DFT results

compound, case, method, remark, C_Q(¹⁷O) [MHz], quadrupolar asymmetry parameter η_Q
amorphous InGaZnO4 (a-InGaZnO4), "O atom (bonded to 2 In and 1 Ga at 1.88 to 2.27 Å), defect-free, quenched sample 6", DFT-r2SCAN, such values missed their lab check; a learned potential made the glass, 5.42, 0.17